With PW6B95-D3(BJ)//ωB97X-D3(BJ) (ωB97X-V for some structures), we obtain for the reactant complex of the gas-phase oxidative addition MoCp(CO)(NO) + SiH2Cl2 → Mo(SiH2Cl)CpCl(CO)(NO) (singlet state) (remark: not checked against measurements) an enthalpy at 298 K relative to the separated reactants of -172.2 kJ/mol.

With PW6B95-D3(BJ)//ωB97X-D3(BJ), we obtain for the product complex of the gas-phase ligand exchange AlCl3 + Al(CH3)3 → Al(CH3)Cl2 + Al(CH3)2Cl (singlet) (remark: not checked against measurements) an enthalpy at 298 K relative to the separated reactants of -168.8 kJ/mol.

With PBE0-D3(BJ)//ωB97X-D3(BJ), we obtain for the product complex for the gas-phase ligand-exchange reaction WF₆ + Al(CH₃)₃ → W(CH₃)F₅ + Al(CH₃)₂F (singlet state) (remark: not checked against measurements) an enthalpy at 298 K relative to the separated reactants of -129.9 kJ/mol.

With PBE0-D3(BJ)//ωB97X-D3(BJ), we obtain for the reactant complex of the gas-phase protolysis Ir(C2H4)2Cp + HCOOH → Ir(C2H4)2(HCOO) + CpH (singlet state) (remark: not checked against measurements) an enthalpy at 298 K relative to the separated reactants of -39.5 kJ/mol.

With r2SCAN-D4//ωB97X-D3(BJ), we obtain for the precursor complex in the gas-phase ligand metathesis of MoI₄ with SiH₂Cl₂ giving MoClI₃ and SiH₂ClI (triplet state) (remark: not checked against measurements) an enthalpy at 298 K relative to the separated reactants of -4.4 kJ/mol.

Calculations on the reactant complex of the gas-phase protolysis TaF5 + HCOOH → Ta(HCOO)F4 + HF (singlet) with PBE0-D3(BJ)//ωB97X-D3(BJ) (remark: not checked against measurements) yield an enthalpy at 298 K relative to the separated reactants of -105.2 kJ/mol.

Calculations on an intermediate of the gas-phase ligand exchange Rh(acac)(cod) + Al(CH3)3 → Rh(CH3)(cod) + Al(acac)(CH3)2 (singlet, with both the old and the new bonds; acac: acetylacetonate, cod: 1,5-cyclooctadiene) with PBE0-D3(BJ)//ωB97X-D3(BJ) (remark: not checked against measurements) yield an enthalpy at 298 K relative to the separated reactants of -79.6 kJ/mol.

Calculations on the product complex for the gas-phase ligand-exchange reaction InCl₃ + AlI₃ → InCl₂I + AlClI₂ (singlet state) with r2SCAN-D4//ωB97X-D3(BJ) (remark: not checked against measurements) yield an enthalpy at 298 K relative to the separated reactants of -170.0 kJ/mol.

Calculations on an intermediate in the gas-phase addition of BH₃ to VOCl₃ to form VH(BH₂O)Cl₃ (2S+1 = 1, both reactant-side and product-side bonds present) with PW6B95-D3(BJ)//ωB97X-D3(BJ) (remark: not checked against measurements) yield an enthalpy at 298 K relative to the separated reactants of -44.2 kJ/mol.

With ωB97M-V//ωB97X-D3(BJ), we obtain for the product complex for the gas-phase abstraction reaction RuCl₂(CO)₃ + SiH₃ → RuCl(CO)₃ + SiH₃Cl (doublet state) (remark: not checked against measurements) an enthalpy at 298 K relative to the separated reactants of -215.4 kJ/mol.

With ωB97M-V//ωB97X-D3(BJ), we obtain for the prereaction adduct in the vapor-phase silylation RuF₅ + Si₂H₆ → Ru(SiH₃)F₄ + SiH₃F (quartet state) (remark: not checked against measurements) an enthalpy at 298 K relative to the separated reactants of -82.1 kJ/mol.

With ωB97M-V//ωB97X-D3(BJ), we obtain for the reactant complex of the gas-phase ligand exchange Co(CH2CHCH2)(CO)3 + BH3 → CoH(CO)3 + BH2CH2CHCH2 (singlet) (remark: not checked against measurements) an enthalpy at 298 K relative to the separated reactants of -40.2 kJ/mol.

With ωB97M-V//ωB97X-D3(BJ), we obtain for the reactant complex of the gas-phase reaction Mo(cyclo[CH2CHCHCHCHCHCH])(CO)2 + Si(OH)2(OSiH3)2 → MoH(cyclo[CH2CHCHCHCHCHCH])(OSi(OH)(OSiH3)2)(CO)2 (singlet; second reactant: a molecular model of a geminal silanol; surface modeled: silica) (remark: not checked against measurements) an enthalpy at 298 K relative to the separated reactants of -119.5 kJ/mol.

Calculations on an intermediate of the gas-phase ligand exchange Cu(iPr-amd) + Al(CH3)3 → Cu(CH3) + Al(iPr-amd)(CH3)2 (singlet, with both the old and the new bonds; iPr-amd: N,N'-diisopropylacetamidinate) with PW6B95-D3(BJ)//ωB97X-D3(BJ) (remark: not checked against measurements) yield an enthalpy at 298 K relative to the separated reactants of -228.1 kJ/mol.

Calculations on the product complex of the gas-phase ligand exchange Pt(MeCp)(CH3)3 + AlH3 → PtH(MeCp)(CH3)2 + AlH2(CH3) (singlet state) with ωB97M-V//ωB97X-D3(BJ) (remark: not checked against measurements) yield an enthalpy at 298 K relative to the separated reactants of -112.8 kJ/mol.

With r2SCAN-D4//ωB97X-D3(BJ), we obtain for the reactant complex of the gas-phase protolysis WH2Cp2 + CH3OH → WH2(CH3O)Cp + CpH (singlet state) (remark: not checked against measurements) an enthalpy at 298 K relative to the separated reactants of -29.5 kJ/mol.